{"formula": "beta-SiC", "case": "Cl at an interstitial site, q = +1", "xc": "r2SCAN", "d(Cl–Si) for the 2nd–3rd nearest Si atoms [Å]": 2.40, "bond-stretching force constant between chlorine and each of its 2nd to 3rd closest silicon atoms [eV/Å²]": 5.2}